Calculated properties

Within MS2, TlInV2O6 [R-3] (R-3 order with 0% unlike pairs) (remark: doubtful: it includes the strain energy of another functional's geometry) is found to have a total-energy difference E − E(ordered R3) of 14.51 meV/atom.
Within DFT-r2SCAN, ordered In$_{0.5}$Ga$_{1.5}$O$_{3}$ [R$\bar{3}$, #148] (ordered, space group R$\bar{3}$, 12% unlike pairs) is found to have a total-energy difference E − E(ordered R3) of 2.897 meV/atom.
ordered Ga$_{1.5}$Al$_{0.5}$O$_{3}$ [R$\bar{3}$, #148] was studied in GFN1-xTB (tight binding), where its total-energy difference E − E(ordered R3) equals -1.631 meV/atom.
Within DFT (LDA), ScIn3O6 [R32] (R32 order with 38% unlike pairs) (remark: doubtful: it includes the strain energy of another functional's geometry) is found to have a total-energy difference E − E(ordered R3) of -0.686 meV/atom.
Ga3ScO6 [R-3] (R-3 order with 29% unlike pairs) was studied in r2SCAN+D3(BJ), where its total-energy difference E − E(ordered R3) equals -1.886 meV/atom.
Within DFT-r2SCAN, Sc$_{3}$GaO$_{6}$ [R32, #155] (ordered, space group R32, 50% unlike pairs) (remark: doubtful: it includes the strain energy of another functional's geometry) is found to have a total-energy difference E − E(ordered R3) of 9.345 meV/atom.
Li2SbAsO6 [R-3] (R-3 order with 100% unlike pairs) was studied in DFT-PBEsol, where its total-energy difference E − E(ordered R3) equals 0.919 meV/atom.